Computed values

RuAl (space group Pm3̄m, no. 221), in shear on (112) along [11-1], other stresses relaxed / DFT (r2SCAN) (remark: run without spin, though a magnetic state lies lower at the highest stress) / ρv² of the slowest elastic wave under 14% shear strain 69.4 GPa / ρv² of the slowest elastic wave under 17.5% shear strain 58.7 GPa
freestanding (110)-oriented tetragonal HfO₂ (P42/nmc) thin film with a thickness of 6 cation layers, indexed on a 3.6 × 3.6 × 5.2 Å cell, with 1 × (O replaced by 2 F) on each face per 26 Å² cell / one-shot HSE06 on r²SCAN+rVV10 orbitals and geometries (remark: not checked against measurements; it may have no barrier to the lower form; the bare film was held to its symmetry; only metastable) / oxygen-to-fluorine substitution energy of the bare film per O replaced by 2 F (reactant HF, byproduct H₂O, negative if favorable) -2.508 eV / IP − IP_bare (each from the bulk valence band edge and averaged over both faces) 0.34 eV
H2 adsorbed on Ru(0001) precovered with 5.9 C2H5 per nm², 1.02 nm² cell / rev-vdW-DF2 (remark: a stray imaginary mode, so a lower structure may lie near; an adsorbed state may be short-lived) / sum of net atomic Bader charges over the adsorbate 0.00 e / ΔWF on adsorption 0.00 eV / highest-frequency harmonic mode of the adsorbate 4277 cm^-1
the gas-phase ligand exchange HfI4 + BH3 → HfHI3 + BH2I / r²SCAN-D4//ωB97X-D3(BJ) (remark: not checked against measurements) / ΔH of reaction at 298 K 114.0 kJ/mol
gaseous B(NH2), name: amidoboron / ωB97M-V//ωB97X-D3(BJ) / multiplicity of the most stable spin state 1
m-ZrO₂(1̄11) hydroxylated with 4.5 bridging OH nm⁻², reaction O-H* + RuCpEt(CO)2 → O-RuEt(CO)2* + CpH (RuCpEt(CO)2 = dicarbonyl(cyclopentadienyl)(ethyl)ruthenium), 1.33 nm² cell / r²SCAN+rVV10 (remark: this method missed its lab check on barriers) / activation barrier relative to the adsorbed state 1.31 eV / ETS − E(separated reactants) 0.35 eV
loss of H⁺ and H₂O from the neutral complex [Sb(C₄H₄O₆)(OH)(H₂O)₂] to form [Sb(C₄H₃O₆)(OH)(H₂O)]⁻ in water, ligand, in any protonation state: L-tartrate / PBE0-D3(BJ)/SMD//B3LYP-D4 with 12 explicit outer waters (remark: the same calculation in ωB97M-V/SMD missed its lab check; the method's mean absolute error on like measurements is 2.2 log units) / acid dissociation constant (pKa) at 25 °C 2.1
SiF₂(SiH₃)₂ + HOCl reaction yielding HCl + SiF₂(SiH₃)(OSiH₃) in water, undissociated molecules at 1 mol/L in pure water, no explicit solvent / PBE0-D3(BJ)/SMD//B3LYP-D4 (remark: checked against only a few measurements) / Gibbs free energy change for the reaction at 25 °C -440.1 kJ/mol